DFT results

Crystal, Case, Functional, Remark, A_iso(⁶⁹Ga) [MHz], ⁶⁹Ga anisotropic hyperfine parameter b (A∥ = a + 2b) [MHz]
hexagonal GaN, "N-site vacancy next to substitutional As on the N site, charge 0, spin 1/2, about Cs symmetry, nucleus: Ga with 3 N at 1.94 to 1.99 Å, with the most spin, mean of 2 alike", HSE06 hybrid DFT, the isotropic part lacks core polarization, 751, 37.2